Simulation summary

Compound  Symmetry  Functional  E_surf [J m-2]
triclinic Cr8O21(001) slab  P-1, no. 2  r2SCAN+U  0.35